Simulation summary

Q: What does r2SCAN+rVV10 give for an N atom (in C2H6N; bonded to 2 C, and to Ge of the surface) of reacted Sn(NMe2)4 (split into C6H18N3Sn (on Ge) and C2H6N (on Ge)) on bare Ge(100), with buckled dimers (p(2×2)) (coverage 0.78 per nm²) (remark: other products may be lower)?
A: The bonded N–C distance is 1.45 Å, the N–Ge bond length to the surface is 1.87 Å and the height z (z = 0 at the top heavy atom of the adsorbate-free surface) is 1.4 Å.